CsSi in Cmcm
functional: DFT (PBEsol)
density of states within about 0.2 eV of the Fermi level: 0.585 states/eV per atom
mean Fermi velocity: 3.249 10⁵ m/s

B2 MgAu, (110) face, 6.9 Å thick film
functional: DFT (PBEsol)
remark: doubtful
density of states within about 0.2 eV of the Fermi level: 0.336 states/eV per atom

orthorhombic TaWSi4 in Cmmm, no. 65, (010) face, 4.0 Å thick film
functional: DFT (PBEsol)
density of states within about 0.2 eV of the Fermi level: 1.083 states/eV per atom

PtPd, (101) film, about 14 Å thick ({111} on the underlying cubic axes), with Au for the outermost Pt
functional: DFT (PBEsol)
density of states within about 0.2 eV of the Fermi level: 1.671 states/eV per atom

orthorhombic TiWSi4 in F222, no. 22, (110) face, 8.1 Å thick film
functional: vdW-DF2
density of states within about 0.2 eV of the Fermi level: 0.508 states/eV per atom

MnZn in Pm-3m, (110) surface, 12.5 Å film
functional: DFT (PBE)
density of states within about 0.2 eV of the Fermi level: 0.739 states/eV per atom
spin polarisation near the Fermi level: -53.56 %
largest spin moment on one atom: 3.324 μB

1T-titanium ditelluride in P-3m1, no. 164, freestanding sheet, 3 monolayers
functional: PBE+D3(BJ)
density of states within about 0.2 eV of the Fermi level: 0.478 states/eV per atom

tetragonal TaRuN in P4/nmm, no. 129
functional: DFT (PBEsol)
density of states within about 0.2 eV of the Fermi level: 0.747 states/eV per atom

NaCl-type terbium nitride
functional: DFT (PBE)
remark: doubtful
density of states within about 0.2 eV of the Fermi level: 1.038 states/eV per atom
spin polarisation near the Fermi level: -93.47 %

hexagonal HfSTe in P63mc, no. 186
functional: optB86b-vdW
remark: doubtful
density of states within about 0.2 eV of the Fermi level: 0.281 states/eV per atom

fluorite-type cobalt disilicide, (111) face, 15.3 Å thick film
functional: revPBE
density of states within about 0.2 eV of the Fermi level: 0.463 states/eV per atom

α-tin monoxide
functional: DFT-LDA
density of states within about 0.2 eV of the Fermi level: 0.058 states/eV per atom

rock-salt TiN in Fm-3m
functional: r2SCAN meta-GGA
density of states within about 0.2 eV of the Fermi level: 0.397 states/eV per atom
mean Fermi velocity: 7.454 10⁵ m/s

tetragonal Ru2ZnGe in P4/mmm, no. 123
functional: r2SCAN meta-GGA
density of states within about 0.2 eV of the Fermi level: 0.975 states/eV per atom
mean Fermi velocity: 3.784 10⁵ m/s

B31 rhodium germanide, (100) face, 5.7 Å thick film
functional: DFT (PBEsol)
remark: doubtful
density of states within about 0.2 eV of the Fermi level: 0.637 states/eV per atom

orthorhombic CoNiCuAl3 in Amm2, no. 38, (010) face, 4.1 Å thick film
functional: vdW-DF-cx
density of states within about 0.2 eV of the Fermi level: 0.560 states/eV per atom

trigonal YAl2Ge2 in P-3m1, no. 164, (11-20) face, 8.5 Å thick film
functional: DFT (PBEsol)
density of states within about 0.2 eV of the Fermi level: 0.588 states/eV per atom

B27 iron monoboride, (001) face, 4.0 Å thick film
functional: DFT (PBEsol)
density of states within about 0.2 eV of the Fermi level: 0.401 states/eV per atom
spin polarisation near the Fermi level: -33.81 %
largest spin moment on one atom: 2.297 μB

WCu5 in P6322, (10-10) surface, 7.7 Å film
functional: DFT (PBE)
density of states within about 0.2 eV of the Fermi level: 0.805 states/eV per atom

VNbS4 in Cmmm, (010) surface, 16.6 Å film
functional: RPBE
density of states within about 0.2 eV of the Fermi level: 0.623 states/eV per atom

tetragonal RuNiCu in I4mm, no. 107, (110) face, 7.3 Å thick film
functional: r2SCAN meta-GGA
density of states within about 0.2 eV of the Fermi level: 1.018 states/eV per atom
spin polarisation near the Fermi level: -2.27 %
largest spin moment on one atom: 1.775 μB

NiMn in R-3m, (10-10) surface, 7.7 Å film
functional: DFT (PBEsol)
remark: doubtful
density of states within about 0.2 eV of the Fermi level: 1.863 states/eV per atom

rock-salt niobium carbide, (001) face, 8.9 Å thick film
functional: DFT (PBE)
density of states within about 0.2 eV of the Fermi level: 0.388 states/eV per atom

tetragonal Ni2MnGa in I4/mmm, no. 139, (100) face, 3.7 Å thick film
functional: DFT (PBEsol)
density of states within about 0.2 eV of the Fermi level: 0.586 states/eV per atom
spin polarisation near the Fermi level: -7.47 %
largest spin moment on one atom: 3.708 μB